Calculated properties

crystal, case, functional, remark, initial-state Te 3d binding-energy shift with respect to the Te_Si defect with charge +2 [eV]
c-silicon, "defect pair of substitutional Ge and substitutional Te (GeSi–TeSi), charge 0, atom: Te with 3 Si at 2.63 to 2.66 Å and 1 Ge at 2.76 Å, part of the defect", r2SCAN ΔSCF, "such values missed their lab check, which had only other elements; one k-point can split like atoms by about 0.3 eV", -1.11